## Fr2NaCdF6 [Fm-3m, #225]
r2SCAN results
reflectance dip wavelength: 490 nm
reflectance R(λ_dip): 0.0 %

## CaScPd2Ga2 [P-3m1, #164]
r2SCAN results
reflectance dip wavelength: 510 nm
reflectance R(λ_dip): 44 %

## Ba2Sr6IrPt [Fm-3m, #225]
r2SCAN results
reflectance dip wavelength: 410 nm
reflectance R(λ_dip): 42 %

## YHf2ZrN4 [Imma, #74]
r2SCAN results
reflectance dip wavelength: 420 nm
reflectance R(λ_dip): 7 %

## Fe7Co2 [P-3m1, #164]
r2SCAN results
reflectance dip wavelength: 410 nm
reflectance R(λ_dip): 50 %

## Ba6Ag5In [Immm]
r2SCAN results
reflectance dip wavelength: 610 nm
reflectance R(λ_dip): 26 %

## BaCaRhGa [R3m, #160]
r2SCAN+rVV10 results
reflectance dip wavelength: 570 nm
reflectance R(λ_dip): 46 %

## Y3Ga4Ge2 [P-62m, #189]
r2SCAN results
reflectance dip wavelength: 520 nm
reflectance R(λ_dip): 53 %

## Sc5Rh6Ga [Immm, #71]
r2SCAN results
reflectance dip wavelength: 430 nm
reflectance R(λ_dip): 32 %

## ordered Ba0.5Sr0.5Sn2 [F-43m, #216]
r2SCAN results
reflectance dip wavelength: 410 nm
reflectance R(λ_dip): 50 %

## AgAu2GeTe4 [I-42m, #121]
r2SCAN+rVV10 results
reflectance dip wavelength: 620 nm
reflectance R(λ_dip): 25 %

## Ta2VPtN [P4/mmm, #123]
r2SCAN results
reflectance dip wavelength: 650 nm
reflectance R(λ_dip): 51 %

## MgZrSn [Pnma, #62]
r2SCAN results
reflectance dip wavelength: 550 nm
reflectance R(λ_dip): 47 %

## Y5PtSe4 [I4/mmm, #139]
r2SCAN results
reflectance dip wavelength: 460 nm
reflectance R(λ_dip): 18 %

## CaNi6Sn6 [Immm, #71]
r2SCAN results
reflectance dip wavelength: 530 nm
reflectance R(λ_dip): 46 %

## Au2GaAl3 [P-4m2]
r2SCAN results
reflectance dip wavelength: 530 nm
reflectance R(λ_dip): 26 %

## Tm4B3C4 [P-1, #2]
r2SCAN results
reflectance dip wavelength: 460 nm
reflectance R(λ_dip): 28 %

## Ti2Ni2Pt [P4/mbm, #127]
r2SCAN results
reflectance dip wavelength: 630 nm
reflectance R(λ_dip): 48 %

## ZrPd4Zn2In [P4/mmm, #123]
r2SCAN results
reflectance dip wavelength: 600 nm
reflectance R(λ_dip): 39 %

## MgNiCuIn [F-43m]
r2SCAN results
reflectance dip wavelength: 630 nm
reflectance R(λ_dip): 35 %

## MgHfRhPd [F-43m, #216]
r2SCAN results
reflectance dip wavelength: 490 nm
reflectance R(λ_dip): 35 %

## Ti2MnAg [P4/mmm, #123]
r2SCAN results
reflectance dip wavelength: 510 nm
reflectance R(λ_dip): 50 %

## VCr2C [Cmcm, #63]
r2SCAN results
reflectance dip wavelength: 400 nm
reflectance R(λ_dip): 53 %

## BaCa2LaNi [P4/mmm]
r2SCAN results
reflectance dip wavelength: 660 nm
reflectance R(λ_dip): 53 %

## SrHfSb2 [R-3m, #166]
r2SCAN+rVV10 results
reflectance dip wavelength: 490 nm
reflectance R(λ_dip): 30 %

## MgZr2Ga2 [P4/mbm, #127]
r2SCAN results
reflectance dip wavelength: 460 nm
reflectance R(λ_dip): 46 %

## Sn2AsSe [R-3m, #166]
r2SCAN+rVV10 results
reflectance dip wavelength: 460 nm
reflectance R(λ_dip): 65 %

## Sc4NbRu5 [P4/mmm, #123]
r2SCAN results
reflectance dip wavelength: 580 nm
reflectance R(λ_dip): 46 %

## Sc2Cu3Au [P4mm, #99]
r2SCAN results
reflectance dip wavelength: 670 nm
reflectance R(λ_dip): 42 %

## V4WFe [P4/mmm]
r2SCAN results
reflectance dip wavelength: 450 nm
reflectance R(λ_dip): 55 %

## Mg2Hf3Pt3 [P6_3/mcm, #193]
r2SCAN results
reflectance dip wavelength: 410 nm
reflectance R(λ_dip): 38 %

## Er3Pd20P6 [Fm-3m, #225]
r2SCAN results
reflectance dip wavelength: 410 nm
reflectance R(λ_dip): 39 %